Simulation summary

With r²SCAN, we obtain for Zr7MnCo12CuSn7 [F-43m] (remark: the magnetic order is undecided) a largest atomic magnetic moment of 3.25 μ_B, a saturation magnetization of 0.00 T, a magnitude of the spin polarisation of the Fermi-level density of states of 0.00 % and an E(lowest non-FM order) − E(FM) of -11 meV per magnetic atom.

Calculations on CaCo6O12 [C2/m] with r2SCAN+U yield a largest atomic magnetic moment of 1.00 μ_B, a saturation magnetization of 0.00 T and an E(lowest non-FM order) − E(FM) of -20 meV per magnetic atom.